Computed values

| Crystal | Symmetry | System | Functional | Result |
|---|---|---|---|---|
| NbZr2O6 | Immm | -0.8% biaxial strain in the (001) plane | GGA-PBE | unit cell dimension a 3.568 angstrom; b-axis lattice constant 5.023 angstrom; unit-cell parameter c 10.89 angstrom; crystallographic density Dx 6.323 g/cm3; mean nearest-neighbour distance 2.178 angstrom; shortest O–X distance (X in the first shell) 2.165 angstrom |
| Sn2SSe | P4/mmm, no. 123 | fixed Pb2SSe cell | PET-OMAD-S (machine-learned potential) | bulk elastic modulus 33 GPa |
| RuFeAl2 | P4/mmm, no. 123 | under an applied pressure of 2 GPa | GGA-PBE | atomic volume 12.7 Å3/atom |
| Cd4S2SeTe | Cm | +3% uniaxial strain along [010] | HSE06@PBE | calculated bandgap energy 1.36 eV |